Computed values

When CaSn2S3 in I4/mmm is calculated with DFT-HSE06, the median energy of optical transitions is 2.730 eV.
We ran HSE06+BSE on CsInF2Cl2 in P4/mmm and found that its median energy of optical transitions is 9.156 eV.